DFT results

[DFT-r2SCAN] Sc2O, (101) film, about 12 Å thick, with Ga for the outermost Sc: work function = 3.46 eV